Simulation summary

At the RPBE level, Ca at the Σ7 (321)[-111] symmetric tilt grain boundary in bcc Mo (one solute atom per 0.93 nm²) (remark: only its sign in r2SCAN was checked against measurements) shows a Rice-Wang change in the work of separation per solute atom (negative if embrittling) (solute at its most stable site on either fracture surface) of -2.48 eV.